## Mo (space group Im-3m), free-standing 1.12 nm thick (110) film, 5 atomic layers, with 7.1 H atoms/nm² adsorbed in an ordered layer on the top face, 300 K, current along [1-1-1]
RPBE on rescaled r2SCAN geometries results
remark: not checked against measurements
width-normalized ballistic conductance: 17.0 G₀/nm
G_ballistic/A: 1.17 ×10¹⁵ S/m²
ballistic conductance per unit area normalised by its bulk value: 0.961
(σ/τ)/(σ/τ)_bulk at equal constant τ: 0.666
fraction of the adsorbate-free film's ballistic conductance along the same lattice direction: 0.864

## a-HfO2/ML-WS2, Hf atom (bonded to 7 O at 2.09 to 2.32 Å; 5.5 Å into the amorphous HfO2 from the interface) in a stack
r2SCAN ΔSCF on HSE06+D3(BJ) geometries results
remark: atoms' shifts narrowly missed their lab check; one small model of the interface; the frozen core made Hf's shifts 21% too large in test molecules
Hf 4f core-level shift with respect to the mean binding energy in the a-HfO2 interior: 0.33 eV

## SiMe3(OH) adsorbed on β-Si3N4(0001) with 6.0 NH2 and 6.0 NH per nm², coverage 0.67 per nm², intact
r2SCAN+rVV10 results
surface distortion energy: 0.42 eV
ΔE_def of the adsorbate: 0.07 eV
interaction energy of adsorbate and substrate frozen in their adsorbed geometries: -1.16 eV
nonlocal dispersion contribution to the adsorption energy: -0.33 eV

## a free-standing (100) film of 6 cation layers cut from polar orthorhombic (Pca21) HfO2, polar axis c, with 1 NH3 taken up on each face per 25 Å² cell
r2SCAN+rVV10 results
remark: not checked against measurements; sensitive to the arrangement of H
cation sublattice layer spacing L1–L2 (L1 at the face with the higher vacuum level E_vac): 2.615 Å
cation sublattice layer spacing L2–L3 (L1 at the face with the higher vacuum level E_vac): 2.625 Å
cation sublattice layer spacing L3–L4 (L1 at the face with the higher vacuum level E_vac): 2.623 Å
cation sublattice layer spacing L4–L5 (L1 at the face with the higher vacuum level E_vac): 2.631 Å
cation sublattice layer spacing L5–L6 (L1 at the face with the higher vacuum level E_vac): 2.646 Å